A (100) slab of MgBiS2Br (C2/m, no. 12) (6.3 Å thick film) was studied in HISS (remark: doubtful: it includes the strain energy of another functional's geometry), where its γ_surf equals 0.38 J m-2.